Crystal & Space group & Functional & Formation energy [eV/atom] \\
\hline
MgGa$_2$GeO$_6$ & C2/c & HSE06 hybrid DFT & -1.98 \\